Calculated properties

the sublimation 1/2 Co2(C8H17N2)4(s) → CoC16H34N4(g) (C8H17N2 has SMILES CC[N-]C(C)=NC(C)(C)C) (molecular crystal, space group P21/c, Z = 4 in the primitive cell) was studied in PBE0-D4//rev-vdW-DF2 (remark: the same calculation in rev-vdW-DF2 missed its lab check on differences between like compounds), where its static sublimation energy (no vibrations) equals 113.8 kJ/mol and its sublimation enthalpy at 298 K (estimated as the static energy minus 2RT) equals 108.8 kJ/mol.
solid Mn(tmeda)(C4H14NSi2)2 (C4H14NSi2 has SMILES C[SiH](C)[N-][SiH](C)C) (molecular crystal, space group P21/c, Z = 4 in the primitive cell) was studied in r2SCAN+rVV10//rev-vdW-DF2 (remark: the same calculation in rev-vdW-DF2 missed its lab check on differences between like compounds), where its static sublimation energy (no vibrations) equals 146.3 kJ/mol and its sublimation enthalpy at 298 K (estimated as the static energy minus 2RT) equals 141.4 kJ/mol.
Within rev-vdW-DF2, solid C3H6NSb (SMILES [CH3][Sb]([CH3])[C]#N) (molecular crystal, space group C2/c, 4 formula units per primitive cell) (remark: this method missed its lab check on differences between like compounds; this functional's sublimation energies depend on the pseudopotentials) is found to have a static sublimation energy (no vibrations) of 88.5 kJ/mol, a sublimation enthalpy at 298 K of 84.0 kJ/mol, an energy to separate the crystal into unrelaxed molecules of 97.5 kJ/mol and an energy change of a free molecule on relaxing from its shape in the crystal of -9.0 kJ/mol.
Within rev-vdW-DF2, solid Fe(C10H14O2)(CO)3 (C10H14O2 has SMILES CCCC(=O)OC1=CC=CCC1) (molecular crystal, space group P21/c, Z = 4 in the primitive cell) (remark: this method missed its lab check on differences between like compounds; this functional's sublimation energies depend on the pseudopotentials) is found to have a static sublimation energy (no vibrations) of 111.6 kJ/mol, a sublimation enthalpy at 298 K of 106.3 kJ/mol, an energy to separate the crystal into unrelaxed molecules of 117.2 kJ/mol and an energy change of a free molecule on relaxing from its shape in the crystal of -5.6 kJ/mol.
Within r2SCAN+rVV10//rev-vdW-DF2, crystalline Ru(CF3COCHCOCF3)3 (P21/c molecular solid, 4 f.u. in each primitive cell, hypothetical packing borrowed from the analogous chromium compound) (remark: the same calculation in rev-vdW-DF2 missed its lab check on differences between like compounds) is found to have a static sublimation energy (no vibrations) of 157.9 kJ/mol and a sublimation enthalpy at 298 K (estimated as the static energy minus 2RT) of 152.9 kJ/mol.
the sublimation 1/2 Al2(C12H26N2O2)2(Me)2(s) → AlC13H29N2O2(g) (C12H26N2O2 has SMILES CN(C)CCN(CC(C)(C)[O-])CC(C)(C)[O-]) (molecular crystal, space group P21/c, Z = 2 in the primitive cell) was studied in r2SCAN+rVV10//rev-vdW-DF2 (remark: the same calculation in rev-vdW-DF2 missed its lab check on differences between like compounds), where its static sublimation energy (no vibrations) equals 166.8 kJ/mol and its sublimation enthalpy at 298 K (estimated as the static energy minus 2RT) equals 161.8 kJ/mol.
the sublimation 1/3 Ag3(C8H10F3N2)3(s) → AgC8F3H10N2(g) (C8H10F3N2 has SMILES CC(C)(C)c1cc(C(F)(F)F)[n-]n1) (molecular crystal, space group P21/c, 4 formula units per primitive cell, an ordered model of a disordered crystal) was studied in r2SCAN-D4//rev-vdW-DF2 (remark: the same calculation in rev-vdW-DF2 missed its lab check on differences between like compounds), where its static sublimation energy (no vibrations) equals 285.6 kJ/mol and its sublimation enthalpy at 298 K (estimated as the static energy minus 2RT) equals 280.6 kJ/mol.
solid Re(C13H19)(CO)2 (C13H19 has SMILES C=CCCc1c(C)c(C)c(C)[c-]1C) (molecular crystal, space group P21/c, Z = 4 in the primitive cell) was studied in r2SCAN-D4//rev-vdW-DF2 (remark: the same calculation in rev-vdW-DF2 missed its lab check on differences between like compounds), where its static sublimation energy (no vibrations) equals 109.5 kJ/mol, its sublimation enthalpy at 298 K (estimated as the static energy minus 2RT) equals 104.6 kJ/mol and its D4 dispersion part of the static sublimation energy equals 66.5 kJ/mol.
Within PBE0-D4//rev-vdW-DF2, solid Fe(C14H14O) (C14H14O has SMILES CC(CC([O-])=C1C=CC=C1)c1cc[cH-]c1) (crystal of discrete molecules, P212121, 4 f.u. per primitive cell) (remark: the same calculation in rev-vdW-DF2 missed its lab check on differences between like compounds) is found to have a static sublimation energy (no vibrations) of 101.8 kJ/mol, a sublimation enthalpy at 298 K of 95.8 kJ/mol and a D4 dispersion part of the static sublimation energy of 98.9 kJ/mol.
solid Ca(dme)(C5H5)2 (molecular crystal, space group Fdd2, 2 formula units per primitive cell) was studied in r2SCAN+rVV10//rev-vdW-DF2 (remark: the same calculation in rev-vdW-DF2 missed its lab check on differences between like compounds), where its static sublimation energy (no vibrations) equals 143.4 kJ/mol and its sublimation enthalpy at 298 K equals 137.2 kJ/mol.
solid Fe(C16H28P)2 (C16H28P has SMILES CCCc1[p-]c(CCC)c(CCC)c1CCC) (molecular crystal, space group P21/c, 4 formula units per primitive cell, an ordered model of a disordered crystal) was studied in r2SCAN-D4//rev-vdW-DF2 (remark: the same calculation in rev-vdW-DF2 missed its lab check on differences between like compounds), where its static sublimation energy (no vibrations) equals 154.3 kJ/mol, its sublimation enthalpy at 298 K (estimated as the static energy minus 2RT) equals 149.3 kJ/mol and its D4 dispersion part of the static sublimation energy equals 116.1 kJ/mol.
the sublimation 1/2 Mn2(C7H12N3)2(C5H5)2(s) → MnC12H17N3(g) (C7H12N3 has SMILES C1CN=C2[N-]CCCN2C1) (molecular crystal, space group P-1, Z = 1 in the primitive cell) was studied in PBE0-D4//rev-vdW-DF2 (remark: the same calculation in rev-vdW-DF2 missed its lab check on differences between like compounds; the crystal's bond lengths may be wrong, to judge by measurements), where its static sublimation energy (no vibrations) equals 157.8 kJ/mol and its sublimation enthalpy at 298 K equals 152.3 kJ/mol.
Within r2SCAN+rVV10//rev-vdW-DF2, the sublimation 1/2 Bi2(Et)4(s) → BiC4H10(g) (molecular crystal, space group P21/c, Z = 2 in the primitive cell) (remark: the same calculation in rev-vdW-DF2 missed its lab check on differences between like compounds) is found to have a static sublimation energy (no vibrations) of 135.7 kJ/mol and a sublimation enthalpy at 298 K of 131.0 kJ/mol.
solid Pt(C8H8NO)2 (C8H8NO has SMILES CC([O-])=Cc1ccccn1) (P21/c molecular solid, 2 f.u. in each primitive cell, hypothetical packing borrowed from the analogous palladium compound) was studied in r2SCAN-D4//rev-vdW-DF2 (remark: the same calculation in rev-vdW-DF2 missed its lab check on differences between like compounds), where its static sublimation energy (no vibrations) equals 146.2 kJ/mol, its sublimation enthalpy at 298 K equals 142.4 kJ/mol and its D4 dispersion part of the static sublimation energy equals 95.4 kJ/mol.
Within PBE0-D4//rev-vdW-DF2, solid Bi(C3H5O)3 (C3H5O has SMILES C=CC[O-]) (molecules joined by long bonds, space group P-1, 8 formula units per primitive cell, an ordered model of a disordered crystal) (remark: the same calculation in rev-vdW-DF2 missed its lab check on differences between like compounds) is found to have a static sublimation energy (no vibrations) of 165.0 kJ/mol, a sublimation enthalpy at 298 K (estimated as the static energy minus 2RT) of 160.0 kJ/mol and a D4 dispersion part of the static sublimation energy of 109.3 kJ/mol.
Within r2SCAN+rVV10//rev-vdW-DF2, the formation of gas-phase Mo2Cl10 from crystalline Mo2Cl10 (molecular crystal, space group P21/c, Z = 4 in the primitive cell) (remark: the same calculation in rev-vdW-DF2 missed its lab check on differences between like compounds; the crystal's electronic state is unsure) is found to have a static sublimation energy (no vibrations) of 129.8 kJ/mol and a sublimation enthalpy at 298 K of 125.1 kJ/mol.
Within r2SCAN+rVV10//rev-vdW-DF2, solid C6H17BClN (SMILES CC[N+]([BH2-]Cl)(CC)CC) (crystal of discrete molecules, P21, 2 f.u. per primitive cell) (remark: the same calculation in rev-vdW-DF2 missed its lab check on differences between like compounds) is found to have a static sublimation energy (no vibrations) of 105.4 kJ/mol and a sublimation enthalpy at 298 K of 100.3 kJ/mol.